Computed values

Calculations on In$_{4}$Se$_{3}$ (tetraindium triselenide) (Pnnm) with HSE06 yield a N$_{v}$*K* (electrons, HSE06) of 1.5, a m$_{e}$* (HSE06, lightest direction) of 0.15 m0, a m$_{e}$* (HSE06, heaviest direction) of 0.17 m0, a minimum same-k energy spacing from the lowest conduction band to the next near the conduction band minimum in HSE06 of 0.16 eV, an assured n-type complexity factor calculated with the HSE06 hybrid functional of 1.5 and an assured electron density-of-states effective mass (HSE06) of 0.21 m0.
With r2SCAN, we obtain for LuNiSn$_{4}$ (Cmmm) a bulk modulus of 74 GPa.